Simulation summary

Sr3Au4Cu2 [C2/m], neutral Cu vacancy, 27-atom cell
functional: DFT (LDA)
density of states within about 0.4 eV of the Fermi level: 0.383 states/eV per atom

FeCo₂NiB₄ (iron cobalt nickel boride) [Pm], substitutional C impurity at the B site (C_B) (site 3 of 4), 1/16 substitution
functional: r²SCAN+rVV10
density of states within about 0.4 eV of the Fermi level: 0.351 states/eV per atom

ZrNb₂P (zirconium niobium phosphide) [Cmcm], neutral Zr on the Nb site (Zr_Nb), 24-site supercell
functional: optB88-vdW
density of states within about 0.4 eV of the Fermi level: 0.631 states/eV per atom

intermetallic AuSn₃ [C2]
functional: DFT (r2SCAN)
density of states within about 0.4 eV of the Fermi level: 0.415 states/eV per atom

BaPdRhGe₂ (barium palladium rhodium germanide) [I4̄m2], substitutional In impurity at the Pd site (In_Pd), 1/5 substitution
functional: DFT (r2SCAN)
density of states within about 0.4 eV of the Fermi level: 0.579 states/eV per atom

rock-salt HfN [Fm-3m]
functional: r²SCAN+SOC
density of states within about 0.4 eV of the Fermi level: 0.275 states/eV per atom

Ag₂HgGeS₂Te₂ [Fmm2], substitutional Sb impurity at the Te site (Sb_Te), 1/8 substitution
functional: hybrid DFT (HSE06)
density of states within about 0.4 eV of the Fermi level: 0.094 states/eV per atom

Zr3TiMoC5 [Cm]
functional: DFT (r2SCAN)
density of states within about 0.4 eV of the Fermi level: 0.223 states/eV per atom